Computed values

V5Fe3 in Cmmm was studied in r2SCAN meta-GGA (remark: doubtful: the cells may be in different spin or electronic states, so their differences needn't come from the stated change), where its density equals 6.871 g/cm3, its mean nearest-neighbour distance equals 2.542 Å, its a equals 5.873 Å, its lattice constant b equals 8.329 Å, its lattice constant c equals 4.172 Å and its average bond length from Fe to its 8 closest atoms equals 2.549 Å. W3SSe5 in P3m1 was studied in rVV10, where its density equals 8.648 g/cm3, its mean nearest-neighbour distance equals 2.559 Å, its a equals 3.340 Å, its lattice constant c equals 19.45 Å and its average distance from the W site to its 6 nearest neighbors equals 2.568 Å. Sr3Ca3As4P2 in P-62m was studied in r2SCAN meta-GGA, where its density equals 3.699 g/cm3, its mean nearest-neighbour distance equals 2.776 Å, its a equals 8.040 Å, its lattice constant c equals 5.971 Å and its average distance from the Ca site to its 6 nearest neighbors equals 3.073 Å. Cd2STe in Cm was studied in DFT (PBEsol), where its density equals 6.660 g/cm3, its mean nearest-neighbour distance equals 2.689 Å, its a equals 7.332 Å, its lattice constant b equals 3.916 Å, its lattice constant c equals 7.262 Å and its β (conventional cell) equals 113.1 °. tungsten hafnium zirconium oxide (WHfZrO6) in P312 was studied in DFT (PBEsol), where its density equals 8.695 g/cm3, its a equals 5.298 Å, its lattice constant c equals 4.318 Å and its average distance from the Zr site to its 6 nearest neighbors equals 2.118 Å. V2Nb2GeSi in P4mm was studied in r2SCAN meta-GGA, where its density equals 7.170 g/cm3, its mean nearest-neighbour distance equals 2.566 Å, its a equals 3.566 Å, its lattice constant c equals 7.075 Å and its average distance from the V site to its 8 nearest neighbors equals 2.535 Å. Sn in Cmcm was studied in r2SCAN meta-GGA, where its density equals 5.170 g/cm3, its mean nearest-neighbour distance equals 2.829 Å, its a equals 4.639 Å, its lattice constant b equals 12.91 Å, its lattice constant c equals 15.28 Å and its average distance from the Sn site to its 4 nearest neighbors equals 2.848 Å. Experiment gives Sn (white tin, I41/amd) a density of 7.3 g/cm³ (293 K). Within HSE06 hybrid DFT, scandium yttrium bismuth oxide (Sc6YBiO12) in R-3 is found to have a density of 4.873 g/cm3, a mean nearest-neighbour distance of 2.074 Å, an a of 9.059 Å, a lattice constant c of 10.93 Å and an average distance from the Bi site to its 6 nearest neighbors of 2.281 Å. yttrium ruthenium gallium silicide (YRu2GaSi) in I4mm was studied in r2SCAN meta-GGA, where its density equals 7.506 g/cm3, its mean nearest-neighbour distance equals 2.522 Å, its a equals 4.263 Å, its lattice constant c equals 9.469 Å and its average distance from the Ga site to its 5 nearest neighbors equals 2.479 Å. Within DFT (PBEsol), iron gallium oxide (FeGaO3) in P63/mmc (remark: not the ground state) is found to have a density of 5.515 g/cm3, a mean nearest-neighbour distance of 1.950 Å, an a of 3.190 Å, a lattice constant c of 11.86 Å and an average distance from the Fe site to its 6 nearest neighbors of 2.084 Å. In the lab, FeGaO3 (phase not stated) shows a density of 5.53 g/cm³ (Ga(2-x)Fe(x)O3 with x about 1, orthorhombic). the Mg-Ru-Zn compound Mg2RuZn in Imm2 was studied in r2SCAN meta-GGA, where its density equals 5.692 g/cm3, its mean nearest-neighbour distance equals 2.662 Å, its a equals 3.444 Å, its lattice constant b equals 4.201 Å, its lattice constant c equals 8.672 Å and its average distance from the Zn site to its 14 nearest neighbors equals 2.923 Å. Within r2SCAN meta-GGA, Na2In4ICl5 in C2/m is found to have a density of 3.760 g/cm3, a mean nearest-neighbour distance of 2.942 Å, an a of 7.347 Å, a lattice constant b of 14.22 Å, a lattice constant c of 7.367 Å and a β (conventional cell) of 111.7 °. beryllium sulfide (BeS) in P63/mmc was studied in r²SCAN+D3(BJ), where its density equals 2.808 g/cm3, its mean nearest-neighbour distance equals 2.299 Å, its a equals 3.279 Å, its lattice constant c equals 5.219 Å and its minimum nearest-neighbour distance for Be equals 2.299 Å. Experimentally, BeS (ZnS type, F-43m) has a density of 2.36 g/cm³. PbGe2Si5 in Pmm2 was studied in r2SCAN meta-GGA, where its density equals 4.481 g/cm3, its mean nearest-neighbour distance equals 2.429 Å, its a equals 3.995 Å, its lattice constant b equals 4.000 Å, its lattice constant c equals 11.43 Å and its average distance from the Pb site to its 4 nearest neighbors equals 2.606 Å. K3TaSe3S in Cm was studied in HSE06 hybrid DFT, where its density equals 3.529 g/cm3, its mean nearest-neighbour distance equals 2.710 Å, its a equals 8.138 Å, its lattice constant b equals 10.60 Å, its lattice constant c equals 6.641 Å and its β (conventional cell) equals 111.3 °. Within r2SCAN meta-GGA, InTl4P3S3 in Pmm2 is found to have a density of 6.012 g/cm3, a mean nearest-neighbour distance of 2.537 Å, an a of 4.182 Å, a lattice constant b of 12.51 Å, a lattice constant c of 5.919 Å and an average bond length from In to its 4 closest atoms of 2.548 Å. Within HSE06 hybrid DFT, NbBaNO2 in P4mm is found to have a density of 6.288 g/cm3, a mean nearest-neighbour distance of 2.089 Å, an a of 4.021 Å, a lattice constant c of 4.511 Å and an average distance from the Ba site to its 8 nearest neighbors of 2.840 Å. Within r2SCAN meta-GGA, the Sc-Pt-Au-In compound Sc6PtAuIn4 in I4/mmm is found to have a density of 7.323 g/cm3, a mean nearest-neighbour distance of 2.984 Å and an average distance from the Pt site to its 8 nearest neighbors of 2.869 Å. Within r2SCAN meta-GGA, the W-Mo compound W3Mo in Cmmm is found to have a density of 16.96 g/cm3, a mean nearest-neighbour distance of 2.735 Å, an a of 3.160 Å, a lattice constant b of 4.489 Å, a lattice constant c of 8.938 Å and an average distance from the Mo site to its 14 nearest neighbors of 2.921 Å. Within DFT (PBEsol), LuGeS in P4/nmm is found to have a density of 8.128 g/cm3, a mean nearest-neighbour distance of 2.656 Å, an a of 3.670 Å, a lattice constant c of 8.485 Å and an average distance from the Lu site to its 9 nearest neighbors of 2.884 Å. the Mn-Rh-Pt-Au compound MnRhPtAu in Pmmm was studied in r2SCAN meta-GGA, where its density equals 15.06 g/cm3, its mean nearest-neighbour distance equals 2.762 Å, its a equals 3.861 Å, its lattice constant b equals 3.950 Å, its lattice constant c equals 3.974 Å and its average distance from the Rh site to its 12 nearest neighbors equals 2.778 Å. Within r2SCAN meta-GGA, ceria (CeO2) in Fm-3m (+1.5% uniaxial strain along [001]) is found to have a density of 7.062 g/cm3, a mean nearest-neighbour distance of 2.360 Å, a shortest Ce nearest-neighbour distance of 2.360 Å, a distance from cerium to the furthest atom in its first coordination sphere of 2.360 Å and a mean ε_trans of -0.333 %. As measured, unstrained CeO2 (Fm-3m) has a density of 7.1 g/cm³ (theoretical full density). Within HSE06 hybrid DFT, CsNaCdO2 in C2/m is found to have a density of 5.214 g/cm3, a mean nearest-neighbour distance of 2.401 Å, an a of 12.56 Å, a lattice constant b of 3.845 Å, a lattice constant c of 9.306 Å and a β (conventional cell) of 121.7 °. cadmium zinc selenide (CdZn2Se3) in P3m1 was studied in r2SCAN meta-GGA, where its density equals 5.381 g/cm3, its mean nearest-neighbour distance equals 2.484 Å, its a equals 4.097 Å, its lattice constant c equals 20.38 Å and its average distance from the Se site to its 4 nearest neighbors equals 2.525 Å.